Computed values

Q: What does DFT-LDA give for PbCaTeS (space group P4/mmm, #123) (remark: doubtful: it includes the strain energy of another functional's geometry)?
A: The mixing energy relative to CaPbTe2 and CaPbS2 in the P4/mmm structure is 109.0 meV per atom.